First-principles data

With PET-OMat-S (machine-learned potential), we obtain for InTe (indium(II) telluride) (Fm-3m) (-1.2% biaxial strain in the (001) plane) (remark: without LO-TO splitting) a highest phonon wavenumber at q = 0 (without LO–TO splitting) of 81 cm^-1.

With PET-OMat-S (machine-learned potential), we obtain for Ru2CoPdSi8 (R3m) (remark: without LO-TO splitting) a highest phonon wavenumber at q = 0 (without LO–TO splitting) of 359 cm^-1.

Calculations on NbMoS4 (P-6m2) (+1% biaxial strain in the (0001) plane) with PBE+D3(BJ) (remark: without LO-TO splitting) yield a highest phonon wavenumber at q = 0 (without LO–TO splitting) of 439 cm^-1.

With MACE-MPA-0 (machine-learned potential), we obtain for Ta3Nb2VN6 (P3) (remark: without LO-TO splitting) a highest phonon wavenumber at q = 0 (without LO–TO splitting) of 528 cm^-1.